Calculated properties

At the r2SCAN on a learned potential's paths level, B interstitial migration in B27 iron monoboride (path: the easiest) shows a migration energy of 1.17 eV. According to r2SCAN with HSE06 band edges, V<sub>Ca</sub> in CaSc<sub>2</sub>S<sub>4</sub> in Pnma, No. 62 (at the allowed chemical potentials that minimize its formation energy) (remark: further charges may be stable) has a formation energy in the +2 charge state with the Fermi level at the valence band maximum of 1.69 eV, a formation energy in the 0 charge state with the Fermi level at the valence band maximum of 1.81 eV and a formation energy in the -2 charge state with the Fermi level at the valence band maximum of 2.67 eV. According to r2SCAN, the (001) BaLu<sub>2</sub>O<sub>4</sub> surface in Pnma, No. 62 (terminated by O over BaO, from the bulk band edges) has an electron affinity of 1.27 eV. At the r2SCAN with HSE06 band edges level, H<sub>i</sub> in La<sub>2</sub>ZnPdO<sub>6</sub> in P2<sub>1</sub>/c, No. 14 (at the chemical potentials of the host's decomposition phases) shows a formation energy in the +1 charge state with the Fermi level at the valence band maximum of -0.49 eV, a formation energy in the 0 charge state with the Fermi level at the valence band maximum of 1.86 eV and a formation energy in the -1 charge state with the Fermi level at the valence band maximum of 4.63 eV. According to r2SCAN with HSE06 band edges, Sb<sub>Ge</sub> in pseudowollastonite-type barium metagermanate (frac. coords [0.12, 0.46, 0.25], Wyckoff symbol 8f) has a FWHM at 300 K of the luminescence from hole capture by a centre of charge 0 of 0.78 eV. According to r2SCAN, V<sub>N</sub>[0] in Zn<sub>2</sub>AlO<sub>2</sub>N in Cmc2<sub>1</sub>, No. 36 (in the nitrogen-rich limit) has an unrelaxed formation energy E<sub>f</sub> of 3.91 eV. According to r2SCAN+rVV10, the (210) CsCl-type indium(II) telluride surface (terminated by a half layer of In over Te) has an outward shift δz of outer In atoms with respect to mid-slab of -1.33 Å. At the r2SCAN level, the (10-10) Ba<sub>3</sub>Y<sub>2</sub>WO<sub>9</sub> surface in P-3m1, No. 164 (terminated by a half layer of O over BaY) shows a surface energy of 1.27 J m-2. According to r2SCAN, the (201) ordered ScTe<sub>0.75</sub>Se<sub>0.25</sub> surface in Cmmm, No. 65 (terminated by Sc over Sc<sub>2</sub>Te<sub>3</sub>Se) has a surface energy of 0.44 J m-2. According to r2SCAN, the (100) surface of Ag3(NO3)2(N3) in Cmc21 (ending in O over NO) has an outward shift δz of outer O atoms with respect to mid-slab of -0.32 Å. At the r2SCAN+U level, double perovskite NiMnIn<sub>2</sub>O<sub>6</sub> shows an atomic volume of 10.4 A^3/atom. According to r2SCAN, the (111) BaPdSi surface in P2<sub>1</sub>3, No. 198 (terminated by Si over 3 Pd) has a work function Φ of 3.36 eV. At the r2SCAN level, the (101) La<sub>2</sub>Sc<sub>2</sub>Sn<sub>2</sub>O surface in I4/mmm, No. 139 (terminated by ScO over La and, on the other side, terminated by La over Sn) shows a mean specific surface energy of 1.19 J m-2 and a directionally averaged mean tensile surface stress f of 1.0 N/m. At the PBE0 level, Ga on Al's site next to Zn on Al's site in alpha-Al2O3 in R-3c (remark: some electrons of Ga_Al–Zn_Al(-3) may be the host's own; some electrons of Ga_Al(-2) may be the host's own) shows an E<sub>b</sub> (positive = bound) for Ga<sub>Al</sub>[2-] + Zn<sub>Al</sub>[-] → (Ga<sub>Al</sub>–Zn<sub>Al</sub>)[3-] of -0.72 eV. According to r2SCAN, the (11-21) SrAu<sub>5</sub> surface in P6/mmm, No. 191 (terminated by a half layer of Au over SrAu<sub>4</sub>) has a scalar surface stress ½ Tr f (positive if tensile) of 1.4 N/m. At the r2SCAN+rVV10 with HSE06 band edges level, N<sub>S</sub> in hafnium(IV) sulfide in P6<sub>3</sub>/mmc, No. 194 (at the allowed chemical potentials that minimize its formation energy) (remark: further charges may be stable) shows a formation energy in the +1 charge state with the Fermi level at the valence band maximum of 2.17 eV, a formation energy in the 0 charge state with the Fermi level at the valence band maximum of 2.06 eV and a formation energy in the -1 charge state with the Fermi level at the valence band maximum of 2.17 eV. According to r2SCAN, the N–vacancy pair moving on the O sublattice in α-quartz silicon(IV) oxide in P3<sub>2</sub>21, No. 154 (+1 charge state) (remark: r2SCAN's barrier changed by -0.33 eV from the smaller supercell to the larger, so it may not be converged in the cell's size; In r2SCAN a form with the empty site further from the guest, or the host further rearranged, lies up to 1.1 eV below the lowest compact form; The r2SCAN search in 72 sites also met a path whose top is at only about 3.4 eV) has a migration barrier for 3D percolation of 4.10 eV and a highest TS energy among impurity hops of 4.10 eV. At the r2SCAN level, a dilute solid solution of germanium in Ti<sub>2</sub>AlN MAX phase (remark: it replaces Al; with a chemical potential of -0.78 eV for the replaced atom) shows a ΔH<sub>sol</sub> (elemental solute reference) of -0.93 eV. According to r2SCAN, the (010) La<sub>2</sub>SnS<sub>5</sub> surface in Pbam, No. 55 (terminated by S over La) has a scalar surface stress ½ Tr f (positive if tensile) of -0.6 N/m. At the HSE06 level, S<sub>P</sub> in CdGaPS in R3m, No. 160 shows a charge-state transition level (+/0) referenced to the VBM of 2.11 eV and a charge-state transition level (+/0) under the CBM of 0.02 eV. At the r2SCAN with HSE06 band edges level, Mg<sub>Al</sub> in ScAlCO in P6<sub>3</sub>mc, No. 186 (remark: further charges may be stable) shows a number of singly occupied orbitals in the 0 charge state of 1 and a number of singly occupied orbitals in the -1 charge state of 0.00. At the r2SCAN with HSE06 band edges level, Mg<sub>Ca</sub> in calcium metaphosphate in Cc, No. 9 (crystallographic site 4a located at -0.0, 0.43, 0.51) shows a no-phonon line energy for electron trapping by the defect in charge state +1 of 6.32 eV, a relaxation energy for electron capture in charge state +1 of 1.75 eV, a mean phonon energy ħω for electron capture at q = +1 of 76 meV, a classical NMP barrier (e⁻ capture, initial charge state +1) of 2.99 eV, a peak photon energy emitted if electron capture by the +1 charge state is radiative of 4.57 eV and a 300 K emission peak width (FWHM) for capture of a CBM electron by the +1 charge state of 0.91 eV. According to r2SCAN+rVV10, SrLaPt in Pmmn has an E<sub>exf</sub> per unit area of 42.6 meV/Å^2, an exfoliation energy per atom of 181 meV atom⁻¹, a monolayer DOS at E<sub>F</sub> of 0.61 per eV per atom, a monolayer WF of 2.35 eV and an out-of-plane distance between a layer's outermost nuclei of 6.42 Å. At the HSE06 level, the (110) cubic double perovskite lead scandium tantalum oxide surface (terminated by a half layer of O over Pb<sub>2</sub>ScTaO<sub>2</sub>, from the bulk band edges) shows an IP of 6.53 eV. According to r2SCAN, the (110) surface of quadruple perovskite CaCu3Mn4O12 in Im-3 (ending in 2 O over O, from the bulk band edges) has an electron affinity of 5.70 eV. According to r2SCAN, the (001) Ba<sub>9</sub>Ge<sub>4</sub>O surface in I4/m, No. 87 (terminated by Ba<sub>9</sub>Ge<sub>4</sub>O over Ba<sub>9</sub>Ge<sub>4</sub>O) has an outward shift δz of outer O atoms with respect to mid-slab of -0.23 Å and an outward shift δz of outer Ge atoms with respect to mid-slab of -0.22 Å. At the r2SCAN with HSE06 band edges level, vanadium on the Ga site in gallium orthovanadate in Cmcm, No. 63 shows a FWHM at 300 K of the luminescence from hole capture by a centre of charge 0 of 0.56 eV. According to HSE06, the F<sub>i</sub>-N<sub>Ge</sub> complex in germanium has an E<sub>b</sub> (positive = bound) for N<sub>Ge</sub>[+] + F<sub>i</sub>[-] → (N<sub>Ge</sub>–F<sub>i</sub>)[0] of 1.30 eV. According to r2SCAN with HSE06 band edges, Eu<sub>Sr</sub> in Sr<sub>2</sub>Sc<sub>2</sub>(B<sub>2</sub>O<sub>5</sub>)(BO<sub>3</sub>)<sub>2</sub> in P-1, No. 2 (at the allowed chemical potentials that minimize its formation energy) has an E<sub>form</sub> (E<sub>F</sub> at midgap) of 0.01 eV. According to r2SCAN, the (010) Mn<sub>3</sub>Al<sub>2</sub>Si<sub>3</sub> surface in P-1, No. 2 (terminated by Si over MnAl<sub>2</sub>) has an atom-projected moment m of the Mn atoms closest to the surface of 2.25 μB. At the r2SCAN level, the (001) surface of NaSr2OsO6 in P21/c (ending in O over 2 Sr and, on the other side, ending in 2 O over NaOs) shows a mean specific surface energy of 0.94 J m-2 and a directionally averaged mean tensile surface stress f of -0.1 N/m. According to r2SCAN, a random mixed crystal of Ga<sub>0.364</sub>Al<sub>0.636</sub>As in F-43m, No. 216 has a mixing energy of 3.0 meV atom⁻¹, an interaction parameter of mixing Ω<sub>mix</sub> of 0.026 eV per shared site, a crystal density of 4.27 g/cc and an excess volume over the linear Vegard interpolation between end members of 0.0 %.